{"compound": "niobium replacing one silicon atom in the topmost atomic plane of the nickel/silicon-terminated (010) surface of NiSi", "system": "c > a > b cell setting", "method": "rev-vdW-DF2", "remark": "this method missed its lab check on pure metals", "substitution energy (Nb taken from solid Nb, Si returned to solid Si) [eV]": 1.25, "segregation energy (from the like site 5.0 Å deep, negative if this site is favored) [eV]": -0.69}
{"compound": "CH2NH2(ads) → CH2NH(ads) + H(ads) on the Pt(111) surface", "method": "optB88-vdW//rev-vdW-DF2", "remark": "the same calculation in rev-vdW-DF2 missed its lab check", "activation barrier from the adsorbed reactant [eV]": 1.30}
{"compound": "amorphous In2O3", "system": "In atom (bonded to 6 O; 3.41 Å from the defect) at an O vacancy (charge 0; the missing O was bonded to 4 In; nearest metals In at 2.0 Å, In at 2.1 Å, In at 2.3 Å, In at 2.8 Å and In at 3.4 Å)", "method": "r²SCAN", "remark": "such values missed their lab check, which had only other elements; a learned potential made the glass; the structure isn't a minimum in HSE06; it may ionize in a larger cell", "quadrupole coupling C_Q of ¹¹⁵In [MHz]": -179, "field-gradient asymmetry η": 0.84}
{"compound": "the reaction Mo(NH2)(HI)I2* → Mo(NH2)I2* + HI* on Mo/N-terminated β-Mo2N(001)", "method": "r2SCAN+rVV10//rev-vdW-DF2", "remark": "this method puts whole depositions too far uphill; close to its periodic image, so may depend on the cell's size; the program warned about an electronic state", "reaction energy (each species adsorbed separately) [eV]": -0.31}